Simulation summary

When the (101̄0) face of hexagonal Cu₂Si (space group P6̄2m) (15.9 Å slab) is calculated with HSE06, the DOS within ~0.2 eV of EF is 0.255 states/eV per atom.

When the (100) face of orthorhombic YMoN₃ (space group Ama2) (7.4 Å slab) is calculated with PBEsol, the surface energy per unit area is 1.26 J/m².

We ran HSE06 on B substituting for C (next to 3 Ta and 3 Zr) in Zr2TaC2N (space group P3m1) (1 in 8) and found that its DOS within ~0.4 eV of EF is 0.210 states/eV per atom.

When a neutral Al vacancy (site 3 of 3) in CaCu6Al6 (space group C2/m) (26-atom cell) is calculated with HSEsol, the DOS within ~0.4 eV of EF is 0.285 states/eV per atom.

We ran LDA on a neutral Nb vacancy (3-fold site) in hexagonal NbN (space group P6̄2m) (36 atoms/cell) and found that its DOS within ~0.4 eV of EF is 0.234 states/eV per atom.

We ran HSE06 on a Ni dopant on a Mn site in tetragonal MnAl (space group P4/mmm) (6.25% Ni-doped) and found that its DOS within ~0.4 eV of EF is 0.327 states/eV per atom, its electron spin polarization in an energy window around EF is -39.47 %, its net spin magnetisation per cell is 54.18 μB and its maximum atom-resolved spin moment is 4.016 μB.

When a Pb dopant on a vanadium site (6-fold site) in tetragonal V₃B₂ (space group P4/mbm) (on 1 of 18 sublattice sites) is calculated with PBEsol, the substitutional energy is 6.90 eV.

When orthorhombic BaSr₂Pd₂ (space group Cmc2₁) is calculated with PET-MAD-S 1.6 (machine-learned potential) (remark: without LO-TO splitting), the top zone-centre optical mode is 134 cm⁻¹.